phosphosilicate glass (P/Si molar ratio 0.125, simulated as Si32P4O74), one HCl molecule, transition state for passage through the bottleneck of one cell (ring of 8 Si, 2 P and 10 O), centred 2.03 Å from the nearest atom of the undeformed glass, tightest contact H to O at 1.36 Å by r2SCAN+rVV10 (remark: the glass is a bond-switching model; for the intact gas, which may also react with the glass) → harmonic wavenumber of the guest with the glass held still (highest mode) 1470 cm-1, harmonic wavenumber of the guest with the glass held still (2nd highest mode) 1010 cm-1, harmonic wavenumber of the guest with the glass held still (3rd highest mode) 790 cm-1, harmonic wavenumber of the guest with the glass held still (4th highest mode) 240 cm-1, harmonic wavenumber of the guest with the glass held still (5th highest mode) 210 cm-1
hydrogenated silicon nitride glass (SiN:H, H atomic fraction 20%) represented by Si44N62H26, one CH4 molecule, at one cell's bottleneck, in a ring of 9 Si and 9 N atoms, centred 1.23 Å from the nearest atom of the undisturbed glass, closest contact H to H 1.59 Å, at the transition state by r2SCAN+rVV10 (remark: the glass is a bond-switching model) → harmonic wavenumber of the guest with the glass held still (13th highest mode) 360 cm-1, harmonic wavenumber of the guest with the glass held still (14th highest mode) 280 cm-1
Si4O5N2 (amorphous), one He atom, most favorable site in one cell, center to nearest glass atom 2.94 Å before insertion, shortest contact after insertion 2.94 Å for He–O, no thermal motion by r2SCAN+rVV10 (remark: a learned potential made the glass) → harmonic wavenumber of the guest with the glass held still (highest mode) 130 cm-1, harmonic wavenumber of the guest with the glass held still (2nd highest mode) 80 cm-1
porous low-k organosilicate glass (SiCOH) with two methyl groups per three Si atoms (simulated as Si27C18O45H54), one H2O molecule, most favorable site in one cell, center to nearest glass atom 2.43 Å before insertion, shortest contact after insertion 1.93 Å for H–O, no thermal motion by r2SCAN+rVV10 (remark: the glass is a bond-switching model) → harmonic wavenumber of the guest with the glass held still (7th highest mode) 160 cm-1, harmonic wavenumber of the guest with the glass held still (8th highest mode) 140 cm-1, harmonic wavenumber of the guest with the glass held still (9th highest mode) 60 cm-1
amorphous SiO2 with one OH group to six Si (modelled as Si36O75H6), one Ne atom, at one cell's bottleneck, in a ring of 7 Si and 7 O atoms, centred 2.01 Å from the nearest atom of the undisturbed glass, closest contact Ne to H 2.16 Å, at the transition state by r2SCAN+rVV10 (remark: the glass is a bond-switching model) → harmonic wavenumber of the guest with the glass held still (highest mode) 290 cm-1, harmonic wavenumber of the guest with the glass held still (2nd highest mode) 210 cm-1
SiO2 (amorphous), one CO molecule, most favorable site in one cell, center to nearest glass atom 3.05 Å before insertion, shortest contact after insertion 2.99 Å for C–O, no thermal motion by r2SCAN+rVV10 (remark: a learned potential made the glass) → harmonic wavenumber of the guest with the glass held still (highest mode) 2160 cm-1, harmonic wavenumber of the guest with the glass held still (2nd highest mode) 150 cm-1, harmonic wavenumber of the guest with the glass held still (3rd highest mode) 140 cm-1, harmonic wavenumber of the guest with the glass held still (4th highest mode) 120 cm-1, harmonic wavenumber of the guest with the glass held still (5th highest mode) 70 cm-1, harmonic wavenumber of the guest with the glass held still (6th highest mode) 50 cm-1
amorphous SiOCN with 11% H (modelled as Si40O40N18C10H14), one CH4 molecule, at one cell's lowest site, centred 2.6 Å from the nearest atom of the undisturbed glass, closest contact H to H 2.35 Å, at rest by r2SCAN+rVV10 (remark: the glass is a bond-switching model) → harmonic wavenumber of the guest with the glass held still (highest mode) 3140 cm-1, harmonic wavenumber of the guest with the glass held still (2nd highest mode) 3130 cm-1, harmonic wavenumber of the guest with the glass held still (3rd highest mode) 3120 cm-1, harmonic wavenumber of the guest with the glass held still (4th highest mode) 3000 cm-1, harmonic wavenumber of the guest with the glass held still (5th highest mode) 1550 cm-1, harmonic wavenumber of the guest with the glass held still (6th highest mode) 1540 cm-1
organosilicate glass (SiCOH) with one methyl group to each Si (modelled as Si22C22O33H66), one CO2 molecule, at one cell's lowest site, centred 1.25 Å from the nearest atom of the undisturbed glass, closest contact O to H 2.53 Å, at rest by r2SCAN+rVV10 (remark: the glass is a bond-switching model) → harmonic wavenumber of the guest with the glass held still (highest mode) 2410 cm-1, harmonic wavenumber of the guest with the glass held still (2nd highest mode) 1360 cm-1, harmonic wavenumber of the guest with the glass held still (3rd highest mode) 630 cm-1, harmonic wavenumber of the guest with the glass held still (4th highest mode) 630 cm-1, harmonic wavenumber of the guest with the glass held still (5th highest mode) 130 cm-1, harmonic wavenumber of the guest with the glass held still (6th highest mode) 100 cm-1
ZrO2 (amorphous), one H2 molecule, most favorable site in one cell, center to nearest glass atom 2.15 Å before insertion, shortest contact after insertion 1.98 Å for H–O, no thermal motion by r2SCAN+rVV10 (remark: a learned potential made the glass; for the intact gas, which may also react with the glass) → harmonic wavenumber of the guest with the glass held still (highest mode) 4230 cm-1, harmonic wavenumber of the guest with the glass held still (2nd highest mode) 780 cm-1, harmonic wavenumber of the guest with the glass held still (3rd highest mode) 760 cm-1, harmonic wavenumber of the guest with the glass held still (4th highest mode) 480 cm-1, harmonic wavenumber of the guest with the glass held still (5th highest mode) 440 cm-1, harmonic wavenumber of the guest with the glass held still (6th highest mode) 350 cm-1
organosilicate glass (SiCOH) with one methyl group to three Si (modelled as Si30C10O55H30), one CH4 molecule, at one cell's bottleneck, centred 1.27 Å from the nearest atom of the undisturbed glass, closest contact H to H 2.01 Å, at the transition state by r2SCAN+rVV10 (remark: the glass is a bond-switching model) → harmonic wavenumber of the guest with the glass held still (highest mode) 3180 cm-1, harmonic wavenumber of the guest with the glass held still (2nd highest mode) 3170 cm-1, harmonic wavenumber of the guest with the glass held still (3rd highest mode) 3140 cm-1, harmonic wavenumber of the guest with the glass held still (4th highest mode) 3030 cm-1, harmonic wavenumber of the guest with the glass held still (5th highest mode) 1550 cm-1, harmonic wavenumber of the guest with the glass held still (6th highest mode) 1540 cm-1
a-C:H with 36 at.% H (modeled as C96H54), one Ne atom, most favorable site in one cell, center to nearest glass atom 2.38 Å before insertion, shortest contact after insertion 2.43 Å for Ne–H, no thermal motion by r2SCAN+rVV10 (remark: the glass is a bond-switching model) → harmonic wavenumber of the guest with the glass held still (highest mode) 160 cm-1, harmonic wavenumber of the guest with the glass held still (2nd highest mode) 90 cm-1, harmonic wavenumber of the guest with the glass held still (3rd highest mode) 60 cm-1
hydrogenated amorphous silicon carbide (SiC:H) with 42% H (modelled as Si40C44H60), one NH3 molecule, at one cell's bottleneck, centred 1.47 Å from the nearest atom of the undisturbed glass, closest contact H to H 1.58 Å, at the transition state by r2SCAN+rVV10 (remark: the glass is a bond-switching model; a lower path may be missing) → harmonic wavenumber of the guest with the glass held still (7th highest mode) 520 cm-1, harmonic wavenumber of the guest with the glass held still (8th highest mode) 450 cm-1, harmonic wavenumber of the guest with the glass held still (9th highest mode) 380 cm-1, harmonic wavenumber of the guest with the glass held still (10th highest mode) 330 cm-1, harmonic wavenumber of the guest with the glass held still (11th highest mode) 200 cm-1
hydrogenated amorphous silicon carbon nitride (SiCN:H) with 39 at.% H (model composition Si36N22C28H54), one NO molecule, most favorable site in one cell, center to nearest glass atom 2.8 Å before insertion, shortest contact after insertion 2.51 Å for N–H, no thermal motion by r2SCAN+rVV10 (remark: the glass is a bond-switching model; the search can miss sites where the gas takes an electron or reacts) → harmonic wavenumber of the guest with the glass held still (highest mode) 1960 cm-1, harmonic wavenumber of the guest with the glass held still (2nd highest mode) 140 cm-1, harmonic wavenumber of the guest with the glass held still (3rd highest mode) 90 cm-1, harmonic wavenumber of the guest with the glass held still (4th highest mode) 90 cm-1, harmonic wavenumber of the guest with the glass held still (5th highest mode) 60 cm-1
HfSiO4 (amorphous), one triplet O2 molecule, at one cell's bottleneck, in a ring of 2 Hf, 6 Si and 8 O atoms, centred 1.45 Å from the nearest atom of the undisturbed glass, closest contact O to O 2.42 Å, at the transition state by r2SCAN+rVV10 (remark: a learned potential made the glass; bonds of the glass change; the search can miss sites where the gas takes an electron or reacts) → harmonic wavenumber of the guest with the glass held still (highest mode) 1600 cm-1, harmonic wavenumber of the guest with the glass held still (2nd highest mode) 250 cm-1, harmonic wavenumber of the guest with the glass held still (3rd highest mode) 230 cm-1, harmonic wavenumber of the guest with the glass held still (4th highest mode) 170 cm-1, harmonic wavenumber of the guest with the glass held still (5th highest mode) 150 cm-1
fluorine-doped silicate glass (SiOF) with 7 at% F (Si36F8O68 supercell), one H2 molecule, at the TS, bottleneck of one cell, ring = 12 Si + 12 O, d(bottleneck center–nearest atom) = 2.5 Å in the unperturbed host, guest–host d_min = 2.39 Å for H···O by r2SCAN+rVV10 (remark: the glass is a bond-switching model) → harmonic wavenumber of the guest with the glass held still (highest mode) 4400 cm-1, harmonic wavenumber of the guest with the glass held still (2nd highest mode) 420 cm-1, harmonic wavenumber of the guest with the glass held still (3rd highest mode) 280 cm-1, harmonic wavenumber of the guest with the glass held still (4th highest mode) 260 cm-1, harmonic wavenumber of the guest with the glass held still (5th highest mode) 170 cm-1
sp²-hybridized amorphous BN, one NH3 molecule, most favorable site in one cell, center to nearest glass atom 1.93 Å before insertion, shortest contact after insertion 1.58 Å for N–B, no thermal motion by r2SCAN+rVV10 (remark: the glass is a bond-switching model; bonds of the glass change; for the intact gas, which may also react with the glass) → harmonic wavenumber of the guest with the glass held still (7th highest mode) 970 cm-1, harmonic wavenumber of the guest with the glass held still (8th highest mode) 930 cm-1, harmonic wavenumber of the guest with the glass held still (9th highest mode) 610 cm-1, harmonic wavenumber of the guest with the glass held still (10th highest mode) 470 cm-1, harmonic wavenumber of the guest with the glass held still (11th highest mode) 370 cm-1, harmonic wavenumber of the guest with the glass held still (12th highest mode) 270 cm-1
H-free amorphous silicon oxycarbide with 9 at.% C (Si42C10O64 model), one NH3 molecule, most favorable site in one cell, center to nearest glass atom 2.38 Å before insertion, shortest contact after insertion 1.97 Å for N–Si, no thermal motion by r2SCAN+rVV10 (remark: the glass is a bond-switching model; for the intact gas, which may also react with the glass) → harmonic wavenumber of the guest with the glass held still (highest mode) 3510 cm-1, harmonic wavenumber of the guest with the glass held still (2nd highest mode) 3480 cm-1, harmonic wavenumber of the guest with the glass held still (3rd highest mode) 3380 cm-1, harmonic wavenumber of the guest with the glass held still (4th highest mode) 1640 cm-1, harmonic wavenumber of the guest with the glass held still (5th highest mode) 1630 cm-1, harmonic wavenumber of the guest with the glass held still (6th highest mode) 1320 cm-1
amorphous SiBCN containing 8 atomic percent hydrogen (modeled as Si28B24N54C8H10), one Kr atom, at one cell's bottleneck, in a ring of 5 Si, 2 B, 2 C and 5 N atoms, centred 1.85 Å from the nearest atom of the undisturbed glass, closest contact Kr to B 2.52 Å, at the transition state by r2SCAN+rVV10 (remark: the glass is a bond-switching model) → harmonic wavenumber of the guest with the glass held still (highest mode) 220 cm-1, harmonic wavenumber of the guest with the glass held still (2nd highest mode) 100 cm-1
hydrogenated amorphous silicon carbon nitride (SiCN:H) with 21 at.% H (model composition Si46N32C26H28), one NH3 molecule, most favorable site in one cell, center to nearest glass atom 2.33 Å before insertion, shortest contact after insertion 2.18 Å for N–H, no thermal motion by r2SCAN+rVV10 (remark: the glass is a bond-switching model; for the intact gas, which may also react with the glass) → harmonic wavenumber of the guest with the glass held still (7th highest mode) 290 cm-1, harmonic wavenumber of the guest with the glass held still (8th highest mode) 260 cm-1, harmonic wavenumber of the guest with the glass held still (9th highest mode) 160 cm-1, harmonic wavenumber of the guest with the glass held still (10th highest mode) 110 cm-1
BPSG (Si28B6P4O75 model, Si:B:P = 14:3:2), one CO molecule, most favorable site in one cell, center to nearest glass atom 3.05 Å before insertion, shortest contact after insertion 2.91 Å for C–B, no thermal motion by r2SCAN+rVV10 (remark: the glass is a bond-switching model) → harmonic wavenumber of the guest with the glass held still (highest mode) 2180 cm-1, harmonic wavenumber of the guest with the glass held still (2nd highest mode) 190 cm-1, harmonic wavenumber of the guest with the glass held still (3rd highest mode) 140 cm-1, harmonic wavenumber of the guest with the glass held still (4th highest mode) 120 cm-1, harmonic wavenumber of the guest with the glass held still (5th highest mode) 70 cm-1, harmonic wavenumber of the guest with the glass held still (6th highest mode) 50 cm-1
amorphous Al2SiO5, one triplet O2 molecule, at one cell's bottleneck, in a ring of 4 Al, 2 Si and 6 O atoms, centred 1.77 Å from the nearest atom of the undisturbed glass, closest contact O to O 2.41 Å, at the transition state by r2SCAN+rVV10 (remark: a learned potential made the glass; the search can miss sites where the gas takes an electron or reacts) → harmonic wavenumber of the guest with the glass held still (highest mode) 1570 cm-1, harmonic wavenumber of the guest with the glass held still (2nd highest mode) 320 cm-1, harmonic wavenumber of the guest with the glass held still (3rd highest mode) 300 cm-1, harmonic wavenumber of the guest with the glass held still (4th highest mode) 250 cm-1, harmonic wavenumber of the guest with the glass held still (5th highest mode) 180 cm-1
organosilicate glass (SiCOH) with CH2 as a quarter of its bridges (modelled as Si32C16O48H32), one H2O molecule, at one cell's lowest site, centred 2.22 Å from the nearest atom of the undisturbed glass, closest contact H to O 1.92 Å, at rest by r2SCAN+rVV10 (remark: the glass is a bond-switching model) → harmonic wavenumber of the guest with the glass held still (highest mode) 3760 cm-1, harmonic wavenumber of the guest with the glass held still (2nd highest mode) 3660 cm-1, harmonic wavenumber of the guest with the glass held still (3rd highest mode) 1630 cm-1, harmonic wavenumber of the guest with the glass held still (4th highest mode) 560 cm-1, harmonic wavenumber of the guest with the glass held still (5th highest mode) 450 cm-1, harmonic wavenumber of the guest with the glass held still (6th highest mode) 340 cm-1
amorphous Al2O3, one N2 molecule, at one cell's bottleneck, centred 0.73 Å from the nearest atom of the undisturbed glass, closest contact N to O 1.95 Å, at the transition state by r2SCAN+rVV10 (remark: a learned potential made the glass; bonds of the glass change; for the intact gas, which may also react with the glass; the gas is partly an ion, which semilocal DFT favours; one of the path's saddles is unconfirmed, so the barrier may be too low; a lower path may be missing) → harmonic wavenumber of the guest with the glass held still (highest mode) 2150 cm-1, harmonic wavenumber of the guest with the glass held still (2nd highest mode) 560 cm-1, harmonic wavenumber of the guest with the glass held still (3rd highest mode) 400 cm-1, harmonic wavenumber of the guest with the glass held still (4th highest mode) 270 cm-1, harmonic wavenumber of the guest with the glass held still (5th highest mode) 240 cm-1
hydrogenated amorphous silicon, with 10% H (modelled as H12Si108), one NO molecule, at one cell's lowest site, centred 2.33 Å from the nearest atom of the undisturbed glass, closest contact N to H 2.24 Å, at rest by r2SCAN+rVV10 (remark: a learned potential made the glass; the search can miss sites where the gas takes an electron or reacts; for the intact gas, which may also react with the glass) → harmonic wavenumber of the guest with the glass held still (highest mode) 1870 cm-1, harmonic wavenumber of the guest with the glass held still (2nd highest mode) 190 cm-1, harmonic wavenumber of the guest with the glass held still (3rd highest mode) 150 cm-1, harmonic wavenumber of the guest with the glass held still (4th highest mode) 130 cm-1, harmonic wavenumber of the guest with the glass held still (5th highest mode) 90 cm-1, harmonic wavenumber of the guest with the glass held still (6th highest mode) 70 cm-1